compound & symmetry & case & method & remark & energy with respect to the calculation started from parallel spins [meV per V atom] \\
\hline
rutile VO2 & P42/mnm & spins up-down-up-down & PBEsol+SOC & - & 60.10 \\
NbO6TaV & Cm & 120-degree spiral spin configuration & HSE06 & doubtful: the k-mesh, or the interpolation on it, may be too coarse & 1.908 \\